potassium magnesium antimonide KMg4Sb3 (P4/mmm, No. 123) / DD-r2SCANH / theoretical widest gap near the Fermi level: 1.463 eV / theoretical gap between filled and empty levels: 1.463 eV
barium aluminum oxide BaAl4O7 (C2/c, No. 15), neutral Al vacancy defect (site 2 of 2), 48 atoms per supercell / DFT-HSE06 / theoretical widest gap near the Fermi level: 3.079 eV / theoretical gap between filled and empty levels: 1.910 eV / net spin moment of the cell: 3 μB / largest spin moment on one atom: 0.774 μB